First-principles data

[DFT (r2SCAN)] Fe4Pd4Ni5 [I4/m]: magnetic moment = 1.34 μB/atom
[r2SCAN+rVV10] AgAu4Mn [P4/mmm], (1 0 1) face, 6.3 Å film (remark: not the ground state): magnetic moment = 0.76 μB/atom
[HSEsol] SnVHfS6 [Cm]: magnetic moment = 0.11 μB/atom
[DFT (r2SCAN)] LiFeO3 [Pnna], (100) surface, 7.1 Å film (remark: not the ground state): magnetic moment = 0.60 μB/atom